Within PBEsol, the (010) surface of MgCdZnTe3 (Cm) (4.5 Å film) is found to have a conduction band minimum below the vacuum level of 3.18 eV. The (11-20) facet of TlO3Cl (R3m) (thickness t = 6.0 Å) was studied in HSE06, where its conduction band minimum below the vacuum level equals 1.59 eV.